First-principles data

At the DFT (r2SCAN) level, AlN with dual cation substitution by Mg (16.7%) and Zr (16.7%) in the layered-hexagonal (h-BN-type) phase, layers held planar (stress-free, one quasi-random Al32Mg8Zr8N48 cell) (remark: not checked against measurements) shows an energy relative to the wurtzite phase of 111.4 meV per formula unit. At the ωB97M-V/SMD//B3LYP-D4 level, the second intermediate in the aqueous cleavage of the Ge-Ge bond of GeH2(GeH3)-GeH3 (a cluster model of germanium) by F⁻ with NH4⁺ (3 further explicit waters, etchant at 1 mol/L, its parts already together, direct path with no adduct; at this point: with the bond broken and a new group on the center) shows an intrinsic atomic orbital charge on the central Ge of 0.70 e and an intrinsic atomic orbital charge on the leaving Ge of -0.41 e. According to r²SCAN-D4//ωB97X-D3(BJ), the reaction CF3OH(g) → CF3O(g) + H(g) (parent molecule: trifluoromethanol) (remark: not checked against measurements) has a bond dissociation energy at 0 K of 4.81 eV. At the B3LYP-D4/C-PCM level, the second intermediate in the aqueous cleavage of the Si-O bond of Si(OH)2F-OSiH3 (a cluster model of SiO2) by water (3 further explicit waters, in pure water, associative path; at this point: adduct) shows a Si-O distance (bond to the leaving group) of 1.667 Å.